DFT results

## In-Ga-Zn oxide (amorphous, 2:1:3 metal atomic ratio), O atom (bonded to 3 In and 1 Zn at 1.94 to 2.47 Å), defect-free, quenched sample 2
r²SCAN results
remark: such values missed their lab check; a learned potential made the glass
quadrupole coupling C_Q of ¹⁷O: 2.96 MHz
field-gradient asymmetry η: 0.89

## MoF6* on Si-terminated tetragonal MoSi2(112) with H* preadsorbed at 7.3 nm⁻², 1.24 nm² cell
optB88-vdW//rev-vdW-DF2 results
remark: the same calculation in rev-vdW-DF2 missed its lab check on clean surfaces; the surface itself rearranges; the layer rearranges into a higher form than its reference, and a lower one may exist; a ligand has nearly left the adsorbed molecule
adsorption energy (negative if bound): -1.86 eV
change in adsorption energy from the clean surface (positive if weaker): 0.83 eV

## InGaZnO4 (amorphous, quench rate = 3 K/ps), Zn atom (neighbours O at 1.85, 1.94, 2.06 and 2.08 Å; nearest metal In at 2.98 Å), defect-free, quenched sample 7
LAK ΔSCF on r2SCAN geometries results
remark: not checked against measurements; a learned potential made the glass
core-level Zn 2p binding-energy shift (relative to its element's mean in the defect-free film): 0.32 eV

## gas-phase reaction LaCp3(C2H4) → LaCp3 + C2H4
PBE0-D3(BJ) results
remark: not checked against measurements
bond dissociation enthalpy at 298 K: 33.8 kJ/mol
reaction entropy at 298 K and 1 bar: 130 J/(mol K)

## amorphous In-Ga-O with In:Ga = 1:2, In atom (bonded to 6 O; 2.12 Å from the defect) at an O vacancy (charge +2; the missing O was bonded to 1 In and 2 Ga; nearest metals Ga at 2.1 Å, In at 2.1 Å, Ga at 2.2 Å, Ga at 2.6 Å and Ga at 3.4 Å)
r²SCAN results
remark: not checked against measurements; a learned potential made the glass; includes a lasting rearrangement of the glass; without the cell's charged background, about 0.2 eV higher per unit of positive charge; with the core hole its sign may differ
initial-state In 1s binding-energy shift (relative to its element's mean in the defect-free film): 0.15 eV
initial-state In 1s binding-energy shift (relative to the same atom without the defect): 0.10 eV

## In-Ga-Zn oxide (amorphous, 2:1:2 metal atomic ratio), In atom (neighbours O at 2.13, 2.17, 2.18, 2.18, 2.28 and 2.47 Å; nearest metal In at 3.09 Å; 4.49 Å from the defect) at an O vacancy (charge +1; the missing O was bonded to 2 In, 1 Ga and 1 Zn; nearest metals Ga at 1.8 Å, Zn at 1.9 Å, In at 2.7 Å, In at 2.7 Å and Zn at 3.3 Å)
HSE06 on r2SCAN geometries results
remark: not checked against measurements; a learned potential made the glass; this method's Ga and In couplings were 30 to 70% too small in two measured radicals; the isotropic part lacks core polarization; this form is never the stable one in HSE06
isotropic ¹¹⁵In hyperfine coupling: 65.8 MHz
principal ¹¹⁵In hyperfine value (smallest in size): 64.2 MHz
principal ¹¹⁵In hyperfine value (middle in size): 64.3 MHz
principal ¹¹⁵In hyperfine value (largest in size): 68.9 MHz

## HfB2 [P6/mmm], dissolved Cu, rich limits set by the pure elements or spontaneous vacancies, ignoring other compounds
RPBE on r2SCAN geometries results
remark: the same calculation in r2SCAN missed its lab check; may not be converged with the cell's size; this route is in doubt
equilibrium activation energy of diffusion by Hf vacancies, from its most stable site (Hf-rich): 12.31 eV
equilibrium activation energy of diffusion by Hf vacancies, from its most stable site (B-rich): 5.85 eV

## free-standing ZrO2 slab (parent phase: polar orthorhombic Pca21, orientation: (011), cation layers: 8), polar axis c, with 2 × (F⁻ added on the positive face and O replaced by F on the negative face) per 38 Å² cell
r2SCAN on r2SCAN+rVV10 geometries results
remark: not checked against measurements
energy of the crystal that it was cut from relative to the bulk monoclinic (P21/c) phase: 50.0 meV per cation

## butanal adsorbed on amorphous SiO2 with 4.1 F per nm², coverage 0.69 per nm², reacted: its O on 1 Si, 1 of its C on 1 O, inserted into a surface bond, and in the surface 1 Si-O bond opened
ωB97M-V//r2SCAN+rVV10 results
remark: not checked against measurements; one small patch, and a learned potential made the glass; the surface is metastable, as it has a lower form; other products may be lower
reactive adsorption energy from the gas (negative if exothermic): -1.18 eV

## rutile TiO2 supercell (8 formula units) with 1 Y and 1 Ta substituting for Ti atoms, lowest arrangement found, stress-free, space group Cm, the ideal rutile cell's axes a ≤ b
PBEsol on r2SCAN+rVV10 geometries results
remark: not checked against measurements
mean Born effective charge of Ta along a: 6.90 e
mean Born effective charge of Ta along b: 6.90 e
mean Born effective charge of Ta along c: 8.51 e
mean Born effective charge of O along a: -2.84 e
mean Born effective charge of O along b: -2.84 e
mean Born effective charge of O along c: -3.42 e

## diffusion of the Mo vacancy along the coincidence interface of tetragonal MoSi2(110) with Si-terminated 3C-SiC(111), matched at 4:9 surface cells, rotated by 0.1°, SiC strained by -2% and -2.3%
PBEsol results
remark: the same calculation in r2SCAN missed its lab check; an idealized interface; may depend on the cell's width
migration barrier (along [-111]): 3.91 eV
migration barrier (in the plane, perpendicular to [-111]): 4.09 eV
migration barrier in the easiest direction minus the bulk's: -1.71 eV
migration barrier in the easiest direction minus the bulk's, plus the segregation energy: -3.02 eV

## aqueous [In(C6H5N3)(H2O)5]³⁺, octahedral, singlet, ligand bound by 1 ring N, protonated at ring N; ligand, in any protonation state: benzotriazole
ωB97M-V/SMD//B3LYP-D4 with 12 explicit outer waters results
total intrinsic atomic orbital charge on the outer waters: 0.83 e

## Si0.5Ge0.5(100)-(2×1), with one H on each dimer atom, etch step (*Ge)(*GeH)(*Si)SiH + HF(g) + HF(g) → (*Ge)(*GeH)(*Si)SiF + HF(g) + H2(g) (HF replacing H, with a second HF as the proton's relay), at a site where one Si atom starts bonded to H at 1.49, Si at 2.36, Ge at 2.40, Ge at 2.45 Å, 1.22 nm² cell
ωB97M-V//r2SCAN+rVV10 with a CCSD(T) cluster correction results
remark: not checked against measurements; one random arrangement of the alloy
co-adsorption energy of both molecules before reaction (negative if bound): -0.45 eV
reaction energy (from the separated reactants to the separated products): -0.93 eV
reaction energy (from the separated reactants to the adsorbed products, before desorption): -1.34 eV
desorption energy of both gaseous products: 0.41 eV

## gaseous nBuNH2, name: butylamine
ωB97X-D3(BJ) results
C-H bond length: 1.104 Å
C-C bond length: 1.531 Å
C-N bond length: 1.463 Å
N-H bond length: 1.014 Å

## beta-Si3N4, Ta at the Si position (Ta_Si), charge 0, spin 1/2, about Cs symmetry, nucleus: N with 2 Si at 1.72 Å and 1 Ta at 2.01 Å, 2.01 Å from the atom with the most spin
r2SCAN on HSE06 geometries results
remark: in a test radical the isotropic part was over 25% off the all-electron value
isotropic ¹⁴N hyperfine coupling a: 0.99 MHz
axial ¹⁴N hyperfine coupling b (A∥ = a + 2b): 2.15 MHz

## Ti(CH3)Cl3 + SiI3 → Ti(CH3)Cl2 + SiClI3 reaction with all species adsorbed on Si-terminated TiSi2(111) in the C54 structure
RPBE//rev-vdW-DF2 results
remark: close to its periodic image, so may depend on the cell's size; further bonds break past the saddle
activation barrier from the separately adsorbed reactants: 1.40 eV

## the reaction TiF4(g) + 5/2 [AlI3]2(g) + 13/2 H2(g) → Al3Ti(s) + 2 AlF2I(g) + 13 HI(g)
r2SCAN+rVV10//rev-vdW-DF2 results
remark: this method missed its lab check, putting depositions too far uphill
electronic reaction energy: 14.26 eV
reaction free energy with each gas at 1 bar (200 °C): 10.11 eV
reaction free energy with each gas at 1 bar (300 °C): 9.35 eV
reaction free energy with each gas at 1 bar (400 °C): 8.61 eV

## gaseous SnMe(NH2), name: amido(methyl)tin
ωB97M-V//ωB97X-D3(BJ) results
change in the cation's energy on relaxing from the neutral's geometry: -0.30 eV
change in the anion's energy on relaxing from the neutral's geometry: -0.19 eV

## hafnon (HfSiO4), Ru at the Hf position (Ru_Hf)
DD-RSH-CAM results
emission width at 300 K (hole capture at charge -2): 0.68 eV

## Lu2Zn17 [R-3m], r2SCAN structure
r2SCAN+SOC + Boltzmann transport with a constant relaxation time results
remark: the same calculation in r2SCAN missed its lab check on Hall coefficients for a constant mean free path; the mean Hall coefficient's sign depends on the scattering that is assumed
ordinary weak-field Hall coefficient at 295 K (negative if electron-like) (field along a): -0.841 ×10⁻¹⁰ m³/C
ordinary weak-field Hall coefficient at 295 K (negative if electron-like) (field along c): 0.376 ×10⁻¹⁰ m³/C
ordinary weak-field Hall coefficient at 295 K (negative if electron-like) (averaged over directions): -0.436 ×10⁻¹⁰ m³/C

## dissociative electron capture by Ta(NH2)3 in the gas phase giving Ta(NH2)2 + NH2⁻
r2SCAN-D4//ωB97X-D3(BJ) results
remark: not checked against measurements
thermochemical threshold energy at 0 K: 3.62 eV

## δ-TiN, vacancy–Ta defect pair (Vac_Ti–Ta_Ti), in the lowest form on its migration path
RPBE results
remark: not checked against measurements
relaxation volume: -0.6 Å³

## α-Al2O3, vacancy–N defect pair (Vac_Al–N_O), charge -3, spin 1/2, about C1 symmetry, nucleus: Al with 5 O at 1.85 to 2.00 Å and 1 N at 1.89 Å, 1.89 Å from the atom with the most spin
DD-PBE0 on HSE06 geometries results
remark: the isotropic part lacks core polarization
isotropic ²⁷Al hyperfine coupling a: -29.4 MHz
axial ²⁷Al hyperfine coupling b (A∥ = a + 2b): 0.62 MHz

## HfO2 in space group Pca2₁ (No. 29), (101) film at +1% biaxial strain, single domain, axis 1 the long one and 3 along the polarization as counted from fluorite
r2SCAN+rVV10 results
remark: not checked against measurements
elastic constant C11: 386 GPa
elastic constant C22: 419 GPa
elastic constant C33: 404 GPa
elastic constant C23: 129 GPa
elastic constant C13: 109 GPa
elastic constant C12: 141 GPa

## Mo(110)-(2×1) with 0.5 ML of O in threefold hollow sites, N atom (in C6H18HfN3; bonded to 2 C and Hf; one of 2 alike) of reacted Hf(NMe2)4 (split into C6H18HfN3 (on Mo and O) and C2H6N (on Mo)), coverage 0.89 per nm²
r2SCAN ΔSCF on r2SCAN+rVV10 geometries results
remark: not checked against measurements; other products may be lower; the hole is probably overscreened in this small cell
core-level N 1s binding-energy shift (relative to N bonded to 2 C and Hf in gaseous Hf(NMe2)4, after adding the adsorbate-free surface's work function): 0.07 eV
final-state (screening) part of the N 1s shift (relative to N bonded to 2 C and Hf in gaseous Hf(NMe2)4, after adding the adsorbate-free surface's work function): -1.42 eV

## WOCl4* on W(110)
rev-vdW-DF2 results
remark: some starts fell apart, so it may be short-lived
zero-point energy change on adsorption: 0 eV
net Bader charge on the adsorbate: -1.84 e
work function change on adsorption (one adsorbate per 1.14 nm²): 0.39 eV
highest harmonic wavenumber of the adsorbate: 512 cm-1

## CH2OH(ads) → HCHO(ads) + H(ads) on NiSi(010) (Ni/Si termination, b < a < c)
RPBE//rev-vdW-DF2 results
activation barrier from the adsorbed reactant: 0.41 eV

## pristine Cu(111), RuO4 adsorbed on a full inhibitor layer of ethanethiol (bound by EtSH → C2H5S* + ½ H2; 6.1 per nm²), 1.48 nm² cell, gas at 10 Pa
transition-state theory on rev-vdW-DF2//r2SCAN+rVV10 results
remark: not checked against measurements; each molecule is taken to wait as the bound ion; the adsorbed precursor is ionized, so this holds only at about one per cell; with estimated vibrations
log10 of the equilibrium fractional coverage by the intact molecule, ignoring reactions (250 °C): -4.0

## clean Si(001)-(2×1) apart from the reaction site, reaction H* + H* → H2(g) (recombinative desorption) at the two atoms of one dimer (Si-H and Sn-H), 2.36 nm² cell
rev-vdW-DF2//r2SCAN+rVV10 results
remark: r2SCAN+rVV10 missed its lab check on barriers; the surface rearranged as it relaxed
activation barrier: 1.38 eV
reverse barrier (from the adsorbed products): 0.49 eV

## SiO2/Si0.75Ge0.25(001) system with the in-plane lattice parameter fixed to that of Si, mean line of the regular O atoms inside the amorphous SiO2 in a stack
PBEsol ΔSCF on HSE06 geometries results
remark: one small model of the interface; the alloy is an ordered stand-in
core-level O 1s binding energy (from the valence band maximum of Si0.75Ge0.25, calibrated to one measured line): 533.03 eV

## amorphous Ga-Zn-O with Ga:Zn = 5:1, Ga atom (bonded to 5 O; 3.99 Å from the defect) at an O vacancy holding one H (charge +1; as H on metal; the missing O was bonded to 3 Ga; nearest metals Ga at 1.8 Å, Ga at 2.0 Å, Ga at 2.0 Å, Zn at 3.2 Å and Ga at 3.4 Å)
LAK on r2SCAN geometries results
remark: such values missed their lab check; a learned potential made the glass; includes a lasting rearrangement of the glass
quadrupole coupling C_Q of ⁷¹Ga: 19.7 MHz

## C [Fd-3m], substitutional Y dopant (Y_C), charge -1, no free-carrier scattering, 1e20 defects/cm³
HSE06 (partly with r2SCAN force constants) + T-matrix and Boltzmann transport results
remark: the same calculation in r2SCAN missed its lab check on dopants that give free carriers; from a small supercell, whose images affect the defect strongly
mean phonon-defect scattering rate (4 THz): 710 ns⁻¹
mean phonon-defect scattering rate (6 THz): 26 ns⁻¹
mean phonon-defect scattering rate (8 THz): 33 ns⁻¹
mean phonon-defect scattering rate (12 THz): 85 ns⁻¹
mean phonon-defect scattering rate (16 THz): 180 ns⁻¹
mean phonon-defect scattering rate (24 THz): 140 ns⁻¹